Calculated properties

formula & case & method & remark & result \\
\hline
hydrogen-terminated 4H-SiC(000$\bar{1}$) surface with bilayer-high steps & band of the umbrella of SiH3 bonded to Si (one mode per cell) at the reacting site after the step SiH2(g) + H* → SiH3* (at a surface Si atom at a step's edge; with very narrow terraces), lateral cell size 2.6 nm² & rev-vdW-DF2 & the product may have lower forms & vibrational frequency in the harmonic approximation 860 cm-1 \\
monoclinic gallium sesquioxide & silicon dopant on a gallium site, at the 4i position with 4 O nearest neighbours at 1.85 Å on average & DD-RSH-CAM & - & minimum Si–O interatomic distance in charge state +1 1.64 Å; off-center distance of the Si dopant, charge state +1 0.01 Å \\